1. 3-monolayer WSe2 film with AbA–BcB–CaC stacking order, stacking listed bottom to top, anions in uppercase, symmetric dual-gate doping, electronic temperature 300 K, fixed atomic positions: rev-vdW-DF2 with spin-orbit coupling (remark: not checked against measurements) share of the carriers on layer 1 from the bottom with 3×10¹³ holes per cm² 0.28, share of the carriers on layer 2 from the bottom with 3×10¹³ holes per cm² 0.26, share of the carriers on layer 3 from the bottom with 3×10¹³ holes per cm² 0.46, share of the carriers on layer 1 from the bottom with 1×10¹³ holes per cm² 0.16, share of the carriers on layer 2 from the bottom with 1×10¹³ holes per cm² 0.31, share of the carriers on layer 3 from the bottom with 1×10¹³ holes per cm² 0.53
2. 3-monolayer MoS2 film with AbA–BcB–CaC stacking order, stacking listed bottom to top, anions in uppercase, symmetric dual-gate doping, electronic temperature 300 K, fixed atomic positions: LDA (remark: not checked against measurements) share of the carriers on layer 1 from the bottom with 3×10¹³ holes per cm² 0.16, share of the carriers on layer 2 from the bottom with 3×10¹³ holes per cm² 0.54, share of the carriers on layer 3 from the bottom with 3×10¹³ holes per cm² 0.30, share of the carriers on layer 1 from the bottom with 1×10¹³ holes per cm² 0.15, share of the carriers on layer 2 from the bottom with 1×10¹³ holes per cm² 0.56, share of the carriers on layer 3 from the bottom with 1×10¹³ holes per cm² 0.29